tetragonal KLi3In4Te8 (P-4, no. 81) by r2SCAN+rVV10 => cell volume per atom 35.7 A^3/atom
orthorhombic HfZrNi2 (Pmma, no. 51) by r2SCAN, from the Fermi surface => ⟨ħω_p⟩ 3.62 eV
mu-phase Ta7Fe6 (01-15) surface by r²SCAN => work function φ 4.06 eV
rhombohedral LiPaO3 (R-3c, no. 167) by r²SCAN => net magnetization 0.00 μ_B/atom
rhombohedral In3Se4 (R-3m, no. 166) by r2SCAN+rVV10 => net magnetization 0.00 μ_B/atom
orthorhombic PbVO3Cl (100) surface (Pnma, no. 62) by r2SCAN+rVV10 => surface energy per unit area 0.33 J m-2
Sr3Ce2O6 (C2/m) by r²SCAN (remark: the magnetic order is undecided) => largest atom-resolved magnetic moment 0.93 μ_B, magnetisation μ0M 0.12 T, ferromagnetic stabilization energy relative to the lowest competing magnetic order 0.0 meV per magnetic atom
L21 Ru2TaGa (110) surface by r2SCAN+rVV10 => surface energy per unit area 3.05 J m-2
cubic KAcTe2 (Fd-3m, no. 227), neutral missing tellurium atom (v_Te) by r2SCAN+rVV10 => M_tot(with vacancy) − M_tot(pristine) 0.90 μ_B
monoclinic As2SeS2 (P21/c, no. 14), interstitial hydrogen atom (H_i) by the study of a defect in DD-RSH-CAM (with r2SCAN+rVV10's lattice and size correction) => DD-RSH-CAM acceptor transition level of the defect relative to the valence band maximum 1.43 eV, deepest defect level from the nearest band edge (DD-RSH-CAM) 0.57 eV, EC − ED of interstitial hydrogen (DD-RSH-CAM) 0.57 eV, ΔE_form(H_i, q = +1, EF = E_VBM) from DD-RSH-CAM with a H2(g) reservoir 0.03 eV
orthorhombic ZnAl3GeN5 (C2221, no. 20) by HSE06 => calculated band gap 4.37 eV
tetragonal Co6Zn2CN (P4/mmm, no. 123) by r²SCAN => calculated band gap 0.00 eV
rhombohedral NaHf3Zr6Al6C12Bi2 (R-3m, no. 166) by r²SCAN => formation energy -0.70 eV/atom
rhombohedral Cs2La2GeS2 (R-3m, no. 166) by optB86b-vdW => formation energy -1.32 eV/atom
monoclinic Ge7PoO16 (100) surface (P2, no. 3) by r²SCAN (remark: perhaps lowered by a distortion) => surface energy per unit area 1.05 J m-2
triclinic Y3CuO6 (P-1, no. 2) by r2SCAN+U => particle elongation (Gibbs–Wulff construction) 1.1, flatness of the equilibrium crystal habit 1.19, percentage area of the main crystallographic form in the equilibrium habit 33 %, ⟨γ⟩_Wulff 1.17 J m-2, formation energy of a 5-nanometer particle -2.994 eV/atom, equilibrium crystal shape (ECS) sphericity Ψ 0.88